{"compound": "freestanding (110)-oriented film of GeO2 in the α-PbO2 structure (Pbcn, 2 cation layers thick)", "system": "bare slab, Miller indices for a 4.3 × 5.3 × 4.8 Å cell", "method": "r²SCAN+rVV10", "remark": "not checked against measurements", "d_1,2 (cation layers numbered from the surface, mean of both surfaces) [Å]": 3.273}
{"compound": "free-standing (11-20) film of hexagonal La2O3, space group P-3m1, 8 cation layers thick", "system": "Miller indices referred to a 3.9 × 3.9 × 6.1 Å cell, 2 H2O adsorbed per 41 Å² surface cell on each side", "method": "r²SCAN+rVV10", "remark": "not checked against measurements", "d_1,2 (cation layers numbered from the surface, mean of both surfaces) [Å]": 2.085, "d_2,3 (cation layers numbered from the surface, mean of both surfaces) [Å]": 1.945, "d_3,4 (cation layers numbered from the surface, mean of both surfaces) [Å]": 1.988, "d_4,5 (cation layers numbered from the surface, mean of both surfaces) [Å]": 1.944}